| formula | symmetry | case | method | remark | result |
|---|---|---|---|---|---|
| BaTe3 | P-421m | - | a photovoltaic cell's simulation (drift-diffusion, with HSE06's gap and AMSET on r2SCAN's bands) | - | solar-to-electric conversion efficiency 12.4 %; FF under sunlight 76 %; Isc per watt of incident sunlight 240 mA/W; Voc (solar illumination) 0.68 V |
| YZnPO | R-3m | - | a photovoltaic cell's simulation (drift-diffusion, with HSE06's gap and AMSET on r2SCAN's bands) | - | solar-to-electric conversion efficiency 7 %; FF under sunlight 70 %; Isc per watt of incident sunlight 89 mA/W; Voc (solar illumination) 1.13 V |
| Tl2HgSnTe4 | I-42m | light: sun, lifetime: 1, gap: HSE06, bands: semilocal, shift: 0.17 | a photovoltaic cell's simulation (drift-diffusion from r2SCAN and HSE06, with an input set by hand) | with an input set by hand | solar-to-electric conversion efficiency 5.29 %; Voc (solar illumination) 0.26 V; Isc per watt of incident sunlight 355 mA/W; FF under sunlight 58 % |
| Nd2S3 | Pnma | - | a photovoltaic cell's simulation (drift-diffusion, with HSE06's gap and AMSET on r2SCAN's bands) | - | solar-to-electric conversion efficiency 7.76 %; FF under sunlight 73 %; Isc per watt of incident sunlight 158 mA/W; Voc (solar illumination) 0.67 V |